hBN:C,O,Be [C_B at (0,0), (1,2) + C_N at (1,1), (1,2) + O_N at (-1,1) + Be_B at (-1,1), strain ε = (+1%, +1%)] | r²SCAN Berry phase and orbital centroids | linear Stark shift dipole moment 18.6 D